First-principles data

Ti(OMe)4 adsorbed on bare α-Al2O3(0001), adsorbed as the whole molecule, 0.73 per square nanometre by r²SCAN+rVV10 (remark: not checked against measurements; counts from the monomer, though the vapour can be largely dimers) => ΔE_ads (negative means binding) -5.47 eV
TaCl5/OH:4H-SiC(0001), with each top-layer Si bonded to a single OH, adsorbed as the whole molecule, 1.02 per square nanometre by HSE06-D3//r²SCAN+rVV10 (remark: not checked against measurements; an idealized termination) => ΔE_ads (negative means binding) -0.58 eV
Sn(NMe2)4 adsorbed on Si0.5Ge0.5(100), with OH on each dimer's Si and H on its Ge, on alternate sides of the row, adsorbed as the whole molecule, 0.82 per square nanometre by HSE06-D3//r²SCAN+rVV10 (remark: not checked against measurements; one random arrangement of the alloy; at best metastable, as a reacted form is lower in r2SCAN+rVV10) => ΔE_ads (negative means binding) -1.19 eV
MoF6/a-InGaZnO4 with 6.9 surface OH groups per nm², adsorbed as the whole molecule, 0.86 per square nanometre by r²SCAN+rVV10 (remark: not checked against measurements; one small patch, and a learned potential made the glass; the surface is metastable, as it has a lower form; at best metastable, as a reacted form is lower in r2SCAN+rVV10; a bond of the surface opens) => ΔE_ads (negative means binding) -2.34 eV